We ran r2SCAN+rVV10 on ZrO2 (monoclinic, P21/c) (polar-phase (111) in-plane lattice, ε∥ = +2%, this phase in its lowest-energy epitaxial orientation) and found that its mean Born charge of zirconium is 5.32 e and its mean Born charge of oxygen is -2.66 e.